Compound; Space group; Case; Theory; Remark; Result
tetragonal palladium monoselenide (PdSe); P4_2/m, #84; -; r2SCAN; doubtful; density of states within about 0.4 eV of the Fermi energy 0.177 states/eV per atom
Ti2CoNi3Si6; Amm2; +3% uniaxial strain along [001], other dimensions held; PBEsol; -; "density of states within about 0.4 eV of the Fermi energy 0.340 states/eV per atom; σ (uniaxial, tension positive) 6.535 GPa"